Computed values

Li$_{2}$Mg$_{2}$P$_{3}$O$_{9}$N (P2$_{1}$3, no. 198)
functional: r2SCAN with HSE06 band edges
remark: only lower bounds
p-type limit of E$_{F}$ − E$_{V}$: 2.79 eV
E$_{C}$ − E$_{F}$ at the n-type dopability limit: 3.04 eV

Y$_{2}$Pt (Pnma, no. 62), (100) face, Y-terminated, with Y and Pt beneath
functional: DFT-r2SCAN
surface energy γ: 1.27 J/m^2

rock-salt InTe, (111) face, terminated by half a plane of In, with Te beneath
functional: r2SCAN+rVV10
surface energy γ: 0.40 J/m^2

c-Si, N$_{\mathrm{Si}}$–F$_{\mathrm{i}}$ pair
functional: DFT-r2SCAN
binding energy E$_{b}$ (> 0 is attractive) for N$_{\mathrm{Si}}^{-}$ + F$_{\mathrm{i}}^{+}$ ⇌ (N$_{\mathrm{Si}}$–F$_{\mathrm{i}}$)$^{0}$: 2.19 eV

MgSn$_{2}$O$_{3}$ (Pnma, no. 62), (101) face, Sn-terminated, with O beneath
functional: DFT-r2SCAN
surface energy γ: 0.52 J/m^2

Cu$_{2}$SO$_{4}$ (Fddd, no. 70), (011) face, Cu-terminated, with O beneath
functional: r2SCAN+rVV10
Δz of surface Cu (positive away from the slab center): -0.71 Å

diopside (CaMgSi$_{2}$O$_{6}$), (110) face, terminated by O (out of SiO$_{2}$), with SiO (out of SiO$_{2}$) and O beneath, from the bulk band edges
functional: DFT-r2SCAN
ionisation energy: 8.55 eV

RuIr3O8 (Immm), dilute Ga solute
functional: DFT-r2SCAN
remark: it replaces Ru; with a chemical potential of -1.47 eV for the replaced atom
enthalpy of solution from the pure element: -3.31 eV

CsKMo$_{3}$O$_{10}$ (P$\bar{1}$, no. 2), (010) face, K-terminated, with O beneath, from the bulk band edges
functional: DFT-r2SCAN
E$_{vac}$ − E$_{CBM}$: 2.73 eV

Gd$_{2}$Ti$_{2}$O$_{7}$ (Cmc2$_{1}$, no. 36), (110) face, O-terminated, with Ti beneath, from the bulk band edges
functional: DFT-HSE06
E$_{vac}$ − E$_{CBM}$: 2.52 eV

CrPd5As (P4/mmm), (001) surface, ending in half a plane of As over 2 Pd
functional: DFT-r2SCAN
electron work function: 5.04 eV

double perovskite NiMnIn$_{2}$O$_{6}$, (010) face, O-terminated, with O and InO beneath
functional: r2SCAN+U
Δz of surface O (positive away from the slab center): -0.14 Å

YScO$_{2}$Se (P2$_{1}$/m, no. 11), Zr$_{\mathrm{Sc}}$ defect
functional: r2SCAN with HSE06 band edges
remark: further charges may be stable
N$_{unpaired}$ (q = +1): 0.00
N$_{unpaired}$ (q = 0): 1

Ba$_{2}$Y(CO$_{3}$)$_{2}$F$_{3}$ (Pbcn, no. 60), F$_{\mathrm{O}}$ defect, 8d: 0.09, 0.48, 0.89
functional: DFT-HSE06
remark: further charges may be stable
E(+/-) - E$_{VBM}$: 4.05 eV
E$_{CBM}$ - E(+/-): 3.31 eV

zinc-blende ZnSe, migration of the iron interstitial, singly positive, unpaired electrons: 3
functional: DFT-r2SCAN
remark: The search reached its limit of time before it had tried every likely hop, so a lower path is likelier than usual
ΔE$_{m}$ for 3D migration: 0.41 eV

anti-Ruddlesden-Popper Sr$_{4}$P$_{2}$O
functional: r2SCAN+rVV10
hull distance: 0.0 meV per atom
cohesive energy: 4.34 eV per atom
ρ$_{calc}$: 3.90 g/cm3